1. FeGe2Lu in Cmcm, orthorhombic, -1.5% biaxial strain in the (001) plane: DFT (PBEsol) N(E) within ~0.2 eV of EF 0.804 states/eV per atom, E_strain 2.154 meV atom⁻¹, average in-plane stress (tensile positive) -1.531 GPa
2. CoO6PPb2 in Fm-3m, cubic: r2SCAN meta-GGA (remark: doubtful: the run may have ended in a false, metastable or unconverged electronic or spin state) N(E) within ~0.2 eV of EF 0.439 states/eV per atom
3. Ni2S3 in R-3m, at 4.5 GPa: MS-PBEl N(E) within ~0.2 eV of EF 0.298 states/eV per atom
4. HfZrSbP in P-6m2: HISS N(E) within ~0.2 eV of EF 0.184 states/eV per atom
5. AtHg in Fm-3m, cubic: DFT (PBEsol) N(E) within ~0.2 eV of EF 0.601 states/eV per atom, Fermi velocity averaged over the Fermi surface 7.307 10⁵ m/s
6. AlCoNiTa in F-43m, cubic: v2-sregTM N(E) within ~0.2 eV of EF 0.991 states/eV per atom, Fermi velocity averaged over the Fermi surface 2.165 10⁵ m/s
7. NiSe4Y5 in I4/m, tetragonal, +2.4% biaxial strain in the (001) plane, other dimensions held: HISS N(E) within ~0.2 eV of EF 0.579 states/eV per atom, E_strain 13.49 meV atom⁻¹, average in-plane stress (tensile positive) 3.418 GPa
8. Pr2O2Se in P-3m1: r²SCAN+SOC N(E) within ~0.2 eV of EF 1.107 states/eV per atom, largest on-site spin moment 1.840 μ_B, highest atom-resolved orbital moment mL in absolute value 0.307 μ_B